First-principles data

PBEsol on HSE06 geometries run on c-Si, gold-sodium pair (Au_{Si}–Na_{i}), charge -1, spin 1/2, about C1 symmetry, nucleus: Au with 4 Si at 2.33 to 2.50 Å and 1 Na at 2.57 Å, part of the defect, 2.5 Å from the atom with the most spin (remark: transition-metal guests' couplings missed their lab check; the orbital term is left out, and may be large) finished: isotropic ¹⁹⁷Au hyperfine coupling a = -1.92 MHz, axial ¹⁹⁷Au hyperfine coupling b (A∥ = a + 2b) = 13.5 MHz